DFT results

With PBEsol on HSE06 geometries, we obtain for Sr on Hf's site next to W on Hf's site in HfZrO4 (Pc) (polar orthorhombic phase, Hf and Zr in alternate (001) planes, charge -2, spin 1, about C1 symmetry, nucleus: Sr with 8 O at 2.26 to 3.02 Å, part of the defect, 3.71 Å from the atom with the most spin) an electric quadrupole coupling constant of strontium-87 of 43.7 MHz and an integrated spin magnetization in the atom's Voronoi volume of 0.003 electrons.